Calculated properties

According to DFT (PBE), Li2TaNbO6 (R3) (R3 order with 60% unlike pairs) (remark: doubtful: it includes the strain energy of another functional's geometry) has an energy measured from that of the R3 ordering with an unlike-pair fraction of 70% of 81.63 meV/atom.

At the DFT (PBE) level, rhombohedral Li₂NbBiO₆ (R3) (R3 configuration, 50% heteroatomic pairs) (remark: doubtful: it includes the strain energy of another functional's geometry) shows an energy measured from that of the R3 ordering with an unlike-pair fraction of 70% of 88.70 meV/atom.